Computed values

the gas-phase ion-pair formation e⁻ + TiI4 → TiI3⁺ + I⁻ + e⁻ / B2GP-PLYP-D3(BJ)//ωB97X-D3(BJ) (remark: not checked against measurements) / thermodynamic threshold (T = 0 K) 7.82 eV
gas-phase ligand exchange WH2Cp2 + SiH2Cl2 → WHCp2Cl + SiH3Cl / r2SCAN-D4//ωB97X-D3(BJ) (remark: not checked against measurements) / enthalpy barrier at 298 K with respect to the free reactants on the singlet potential energy surface 136.3 kJ mol⁻¹
Si₂H₆ on mono-Cl-terminated Ge(100)-(2×1), both dimer atoms carrying one Cl each, coverage 0.78 per nm², reacted: split into SiH3Cl (with Cl from the surface, unbound) and SiH3 (on Ge), 1 Si-Si bond opened / r2SCAN+rVV10 (remark: not checked against measurements; other products may be lower) / adsorption energy with surface reaction, referenced to the gas-phase molecule (exothermic negative) -0.99 eV
Co single atom + V_S(top) + V_S(bottom), nearest pair, in free-standing 1T-SnS₂ monolayer / HSE06+rVV10 on r2SCAN+rVV10 geometries (remark: not checked against measurements) / trans-sheet penetration energy barrier measured from the as-landed position 1.25 eV
the reaction Sc(CH3NC(CH3)NCH2)(Me-amd)2* → Sc(Me-amd)2* + CH3NC(CH3)NCH2* on Al/Sc-terminated Al3Sc(111), Me-amd: N,N'-dimethylacetamidinate / r2SCAN+rVV10//rev-vdW-DF2 (remark: this method puts whole depositions too far uphill) / ΔE_rxn (species adsorbed separately) -0.32 eV
H⁺ fragment ion production via e⁻ + AlH₂(NH₂) → AlH(NH₂) + H⁺ + 2e⁻ in the gas phase / PBE0-D3(BJ)//ωB97X-D3(BJ) (remark: not checked against measurements) / thermodynamic threshold (T = 0 K) 17.07 eV
the gas-phase ligand exchange Ru(C2H5)Cp(CO)2 + AlCl3 → RuCpCl(CO)2 + Al(C2H5)Cl2 / ωB97X-D3(BJ) / first reactant's reacting Ru–C bond length 2.13 Å / first-reactant Mayer bond order for the Ru–C bond that undergoes reaction 0.91 / atomic charge of Ru in the first reactant from Hirshfeld population analysis 0.33 e / internuclear distance of the reacting Al–Cl bond in the second reactant 2.07 Å / Mayer's bond order for the reacting aluminum-chlorine bond in the second-listed reactant 1.27 / q(Al) (Hirshfeld, second reactant) 0.54 e
hydrogenated amorphous silicon nitride (SiN:H) with 20% H (modelled as Si44N62H26), reaction Si-N + H2O → Si-OH + H-N of one molecule with one Si-N bond, at one 1.79 Å bond picked for a low transition state and for a low product, with the attacked Si bonded to 1 H and 3 N, and the leaving N to 1 H and 2 Si at angles of 109° and 136° to the bond, with the molecule beside it, before it reacts / r2SCAN+rVV10 (remark: the glass is a bond-switching model) / net charge on the attacked Si by Bader partitioning 3.00 e / partial charge (Bader) on the leaving N -1.98 e / AIM charge on the oxygen atom from the reactant molecule -1.29 e / atoms-in-molecules (AIM) net charge of the transferred hydrogen 0.63 e
gaseous Mo(iPrCp)2H2, name: dihydridobis(isopropylcyclopentadienyl)molybdenum / ωB97X-D3(BJ) / iPrCp-Mo-iPrCp angle 152 degrees
melt-quenched amorphous InGaZnO₄ (quench rate 3 K/ps), In atom (bonded to 6 O; 3.70 Å from the defect) at interstitial H (charge +1; as a hydroxyl; nearest metals Ga at 2.3 Å, In at 2.5 Å, In at 2.8 Å, In at 3.1 Å and Zn at 3.2 Å) / r2SCAN (remark: not checked against measurements; a learned potential made the glass; without the cell's charged background, about 0.2 eV higher per unit of positive charge; with the core hole its sign may differ) / In 1s binding energy shift in the initial-state approximation, relative to the In mean in the pristine film -0.34 eV / defect-induced initial-state shift in the In 1s binding energy of the same atom 0.11 eV
S at the (112̄1)[11̄00] symmetric tilt grain boundary in hcp Ru, taking the place of ruthenium atoms, 1.19 solute atoms per square nanometre / r2SCAN + Landauer transport (remark: this method missed its lab check on pure metals' clean boundaries; may not be converged) / change in specific resistance relative to the clean grain boundary 0.127 fΩ m² / specific resistance 0.523 fΩ m² / R̄ 45.0 % / Landauer conductance per unit area 0.8611 ×10¹⁵ S/m²
dissociative ionization of gas-phase SiH₂(AsH₃) by electron impact to give SiH(AsH₃)⁺ + H + 2e⁻ / ωB97M-V//ωB97X-D3(BJ) (remark: not checked against measurements) / thermodynamic threshold (T = 0 K) 9.96 eV
zinc blende GaN doped with Ti on 12.5% of cation sites, charge-compensated by cation vacancies on 4.17% of cation sites, 0 GPa, Ga₄₀Ti₆N₄₈ quasirandom supercell, single configuration / LDA (remark: not checked against measurements) / energy relative to the wurtzite-type (B4) structure 34.5 meV per formula unit
trigonal ditantalum carbide [#164], diffusion of interstitial Al / RPBE on r2SCAN geometries (remark: not checked against measurements) / E_m in the (001) plane 3.46 eV / E_m (3D), upper bound 4.11 eV / solution energy at the highest saddle point, relative to bulk Al 8.67 eV
reaction TaCl₄(OAc)⁺(g) → TaCl₃(OAc)(g) + Cl⁺(g) / ωB97M-V//ωB97X-D3(BJ) (remark: not checked against measurements) / E_diss at 0 K 6.77 eV
4H-carborundum [#186], B_C–O_C, 4H polytype, charge +1, Cs symmetry, local vibrational mode: the only one, mainly a stretch of Si-B / PBEsol at r2SCAN's lattice (remark: may lie within the host's longitudinal optical band) / harmonic wavenumber 959 cm^-1
fragmentation of an isolated PH₂(NCO) molecule into PH₂⁻ and NCO upon electron attachment / ωB97M-V//ωB97X-D3(BJ) (remark: not checked against measurements) / thermodynamic threshold (T = 0 K) 2.37 eV
amorphous SiO₂ with a surface OH density of 4.1 nm⁻², N atom (in NH2; bonded to 2 H, and to O of the surface; accepting an H bond from O) of reacted NH (turned into NH2 (with H from the slab, on O)), surface coverage 0.69 nm⁻² / HSE06 ΔSCF on r2SCAN+rVV10 geometries (remark: not checked against measurements; one small patch, and a learned potential made the glass; the surface is metastable, as it has a lower form; other products may be lower) / XPS chemical shift of N 1s vs. N bonded to 3 H in NH₃(g) 1.62 eV
aqueous cleavage of the Si-O bond of SiF2-O in the ring SiF2O(SiH2O)4 (a cluster model of SiO2) by water, associative mechanism, in pure water, 3 extra water molecules treated explicitly / ωB97M-V/SMD//B3LYP-D4 (remark: this method missed its lab check) / ΔE_el(separated reactants → reactant complex) -31.5 kJ mol⁻¹ / electronic energy of the first saddle point (Si–O bond formation) measured from the separated reactants -22.0 kJ mol⁻¹ / electronic energy of intermediate 1 (adduct) referenced to the infinitely separated reactants -37.3 kJ mol⁻¹ / second-step (H transfer) transition-state electronic energy relative to the reactants at infinite separation -30.1 kJ mol⁻¹ / ΔE_el(separated reactants → adduct IM2) -36.1 kJ mol⁻¹ / third-step (H transfer) transition-state electronic energy relative to the reactants at infinite separation -14.2 kJ mol⁻¹
gaseous SiClBrI2, name: bromochlorodiiodosilane / ωB97M-V//ωB97X-D3(BJ) (remark: not checked against measurements) / adiabatic ionization energy (rearranged cation) 9.39 eV / vertical electron affinity (VEA) 0.36 eV / adiabatic electron affinity E_ea 1.59 eV / vertical detachment energy of the anion 2.77 eV
the reaction Si3H8* + Cl* → SiH3SiH2SiH2* + HCl* on Si-terminated NbSi2(10-12) / harmonic transition-state theory on rev-vdW-DF2 (remark: this method missed its lab check on barriers; a lower path, on which other bonds change too, may exist) / log₁₀(k_1/s⁻¹), forward step, per site with θ = 1 for each adsorbed reactant, T = 200 °C -5.9 / log₁₀(k_1/s⁻¹), forward step, per site with θ = 1 for each adsorbed reactant, T = 300 °C -2.2 / log₁₀(k_1/s⁻¹), forward step, per site with θ = 1 for each adsorbed reactant, T = 400 °C 0.3 / log10 of the reverse reaction rate per site in s⁻¹ at unit coverages and 300 °C 4.2
[Sb(OH)₄]⁻ + HF = [SbF(OH)₃]⁻ + H₂O (aqueous) / ωB97M-V/SMD//B3LYP-D4 with no outer waters (remark: not checked against measurements, and ωB97M-V/SMD's mean absolute error on binding constants is 8.1 log units) / decadic logarithm of K_eq at 25 °C 12.1 / Δ_rG° at 25 °C -68.9 kJ mol⁻¹
pseudomorphic Ta on bare MgO(100) / rev-vdW-DF2 (remark: the same calculation in r2SCAN+rVV10 missed its lab check on wetting) / formation energy per atom of monolayer 1 relative to the unstrained bulk metal (negative = wetting) 2.39 eV / layer-resolved formation energy per atom, ML 2, relative to unstrained bulk metal -0.13 eV / layer-resolved formation energy per atom, ML 3, relative to unstrained bulk metal 0.23 eV / surface energy change Δγ at 1 ML, with the film metal referenced to its bulk 4.36 J/m2 / −E_ads per atom for the first monolayer, relative to free atoms (positive = bound) 5.86 eV
SiHOC(CH3)(CHC(CH3)(O)) adsorbed on Si-terminated MnP-type RhSi(011) (axes b < a < c) / r2SCAN+rVV10//rev-vdW-DF2 (remark: the same calculation in rev-vdW-DF2 missed its lab check) / formation energy w.r.t. CH₄(g) + H₂O(g) + SiH₄(g) + H₂(g) 2.50 eV